formula  space group  method  result
TaNbCo₂Al₄  P4̄m2, no. 115  hybrid DFT (HSE06)  density of states within about 0.2 eV of the Fermi level 0.249 states/eV per atom
BaRu₂GeP  I4mm, no. 107  DFT-PBEsol  density of states within about 0.2 eV of the Fermi level 0.428 states/eV per atom; shear modulus (Hill average) 52.97 GPa; Young's modulus (Hill average) 130.1 GPa; elastic constant C11 186.5 GPa; elastic constant C12 83.27 GPa; elastic constant C13 52.19 GPa